DFT results

| Formula | Symmetry | Case | Theory | Remark | Result |
|---|---|---|---|---|---|
| one W atom on free-standing monolayer graphene with a pore from four removed atoms (one C and its three nearest neighbours) edged by 6 atoms each bearing one H | - | - | HSE06+rVV10 on r²SCAN+rVV10 geometries | not checked against measurements; a trap on the path costs more to leave; leaving the opening costs more | barrier to pass through the sheet from where it lands 0.71 eV |
| diamond cubic Si | Fd-3m | nearest-neighbor Au_Si–N_Si pair, charge 0, spin 1, about C3v symmetry, nucleus: Au with 3 Si at 2.41 Å, part of the defect and with the most spin | PBEsol on HSE06 geometries | transition-metal guests' couplings missed their lab check; the ground state is unsure; the orbital term is left out, and may be large | isotropic ¹⁹⁷Au hyperfine coupling a -19.6 MHz; axial ¹⁹⁷Au hyperfine coupling b (A∥ = a + 2b) -8.85 MHz |
| the reaction CHCHCCHCH* → CHCHCCHC* + H* on Si-terminated C49-TiSi2(021) (axes a < c < b) | - | - | optB88-vdW//rev-vdW-DF2 | the same calculation in rev-vdW-DF2 missed its lab check | activation barrier from the adsorbed reactant 0.76 eV |
| 0.5 ML O(3-fold hollow)/Mo(110)-(2×1) | - | surface Mo atom (bonded to O, H and 10 Mo; 1.2 Å below the adsorbate-free surface's top heavy atom; one of 2 alike) beside reacted SiH4 (split into SiH3 (on O) and H (on Mo)), coverage 0.89 per nm² | PBEsol ΔSCF on r²SCAN+rVV10 geometries | its lab check passed, but had no case like this; other products may be lower | core-level Mo 3d5/2 binding energy (from the Fermi level, calibrated to one measured line) 227.99 eV; core-level Mo 3d5/2 binding-energy shift (relative to the substrate's own line) 0.09 eV |
| dissociative attachment reaction e⁻ + Ga(O2CH)2(g) → Ga(O2CH)⁻(g, rearranged) + O2CH(g) | - | - | B2GP-PLYP-D3(BJ)//ωB97X-D3(BJ) | not checked against measurements | thermochemical threshold energy at 0 K 2.43 eV |
| an isolated pair of neutral Cl and Ba atoms | - | lowest electronic state found | scalar-relativistic r²SCAN | - | highest occupied orbital energy (0.25 Å apart) -3.57 eV; highest occupied orbital energy (0.3 Å apart) -3.85 eV; highest occupied orbital energy (0.35 Å apart) -3.81 eV; highest occupied orbital energy (0.4 Å apart) -3.80 eV; highest occupied orbital energy (0.45 Å apart) -4.58 eV; highest occupied orbital energy (0.5 Å apart) -4.00 eV |
| amorphous Ga-Zn oxide (Ga:Zn = 1:2) | - | O atom (bonded to 1 Ga and 3 Zn; 2.78 Å from the defect) at an O vacancy (charge +2; the missing O was bonded to 1 Ga and 2 Zn; nearest metals Zn at 2.5 Å, Zn at 2.5 Å, Ga at 2.9 Å, Ga at 3.1 Å and Ga at 3.4 Å) | HSE06 on r²SCAN geometries | such values missed their lab check; a learned potential made the glass; includes a lasting rearrangement of the glass | quadrupole coupling C_Q of ¹⁷O -2.90 MHz |
| Zn in place of one Pd atom in the top plane of the Pd(100) surface | - | - | RPBE on rescaled rev-vdW-DF2 geometries | the same calculation in rev-vdW-DF2 missed its lab check on pure metals | substitution energy (Zn taken from solid Zn, Pd returned to solid Pd) -1.32 eV; segregation energy (from the like site 3.9 Å deep, negative if this site is favored) 0.15 eV |
| am-InGaZnO4 | - | O atom (bonded to 3 Ga; 3.95 Å from the defect) at an O vacancy holding one H (charge +1; as H on metal; the missing O was bonded to 1 In and 2 Zn; nearest metals Zn at 2.0 Å, In at 2.1 Å, Zn at 2.3 Å, Ga at 2.8 Å and Ga at 3.0 Å) | DFT-r2SCAN | not checked against measurements; a learned potential made the glass; without the cell's charged background, about 0.2 eV higher per unit of positive charge; with the core hole its sign may differ | initial-state O 1s binding-energy shift (relative to its element's mean in the defect-free film) 0.91 eV; initial-state O 1s binding-energy shift (relative to the same atom without the defect) 0.01 eV |
| GaAs | F-43m | four-layer ABAB-stacked (hexagonal) inclusion on (111), both faces together | PBEsol on r²SCAN geometries | not checked against measurements | fault energy 101 mJ/m² |
| an isolated pair of neutral V and Co atoms | - | lowest electronic state found, head-on collision, by centre-of-mass energy | scalar-relativistic MP2 | not checked against measurements; far from CCSD(T), as second order isn't enough | distance of closest approach (at 10 eV) 1.194 Å; distance of closest approach (at 30 eV) 1.074 Å |
| La,Sc-codoped polar orthorhombic (Pca2_1) HfO2 with La on 6.25% and Sc on 6.25% of the cation sites and compensating vacancies on 3.12% of the O sites | - | stress-free, one quasi-random Hf28La2Sc2O62 cell, single domain, axis 1 the long one and 3 along the polarization as counted from fluorite | DFT-HSE06 | not checked against measurements | elastic constant C11 324 GPa; elastic constant C22 367 GPa; elastic constant C33 372 GPa; elastic constant C23 117 GPa; elastic constant C13 92 GPa; elastic constant C12 123 GPa |